First-principles data

Compound, Symmetry, Theory, Formation enthalpy [eV atom⁻¹], experiment
monoclinic Ti3SiO8, "C2/c, no. 15", r2SCAN+U, -3.19, -
trigonal Ge2As2Te5, "P-3m1, no. 164", r2SCAN+D4, 0.00, -
orthorhombic NaNbO3 (sodium niobium oxide), "Cmcm, no. 63", DFT (r2SCAN), -2.67, NaNbO3 (Pbcm): formation enthalpy = -1315.9 kJ/mol (298 K)
tetragonal V5NiIn2, "I4/mcm, no. 140", DFT (r2SCAN), 0.05, -